DFT results

- thermal ALD cycle MoO2Cl2 / purge / SiH4 / purge for Mo on Mo(321), doses: 10 Pa for 2 s then 100 Pa for 10 s, with 5 s purges: a mean-field microkinetic model on rev-vdW-DF2 (worse than guessing on published processes) (remark: this model missed its lab check; every site acts as a step edge in the model; some by-products' volatility is assumed; saturation is unsure, as dense layers rebuild the surface; no growth of Mo, with solid SiO2 favoured; that may be false, as this functional puts deposition too far uphill) net Mo atom uptake per ALD cycle at 100 °C 0.00 atoms/nm², net Mo atom uptake per ALD cycle at 200 °C 0.00 atoms/nm², net Mo atom uptake per ALD cycle at 300 °C 0.00 atoms/nm², net Mo atom uptake per ALD cycle at 400 °C 0.00 atoms/nm²
- thermal ALD of MoSi2 on the Si-terminated (112) face of MoSi2 in its tetragonal structure (MoCl4 pulse, then SiHCl3 pulse, then H2 pulse), doses: 10 Pa for 2 s then 100 Pa for 10 s then 100 Pa for 10 s, with 5 s purges: a mean-field microkinetic model on rev-vdW-DF2 (worse than guessing on published processes) (remark: this model missed its lab check; some by-products' volatility is assumed; no growth of MoSi2; that may be false, as this functional puts deposition too far uphill) net Mo atom uptake per ALD cycle at 100 °C 0.00 atoms/nm², net Si atom uptake per ALD cycle at 100 °C 0.00 atoms/nm², net Mo atom uptake per ALD cycle at 300 °C 0.036 atoms/nm², net Si atom uptake per ALD cycle at 300 °C 0.012 atoms/nm²
- thermal ALD of Mo3Si on Si-terminated Mo3Si(110) from Mo(C6H6)2, then SiH4, doses: 10 Pa for 2 s then 100 Pa for 10 s, with 5 s purges: a mean-field microkinetic model on r2SCAN+rVV10//rev-vdW-DF2 (worse than guessing on published processes) (remark: this model missed its lab check; the model has no sink for the precursor's carbon, so any that stays limits growth; no growth of Mo3Si, with solid SiC favoured; that may be false, as this functional puts deposition too far uphill; the lack of growth may be false, as a ligand can't leave in the model) net Mo atom uptake per ALD cycle at 100 °C 0.00 atoms/nm², net Si atom uptake per ALD cycle at 100 °C 0.00 atoms/nm², net Mo atom uptake per ALD cycle at 200 °C 0.00 atoms/nm², net Si atom uptake per ALD cycle at 200 °C 0.00 atoms/nm²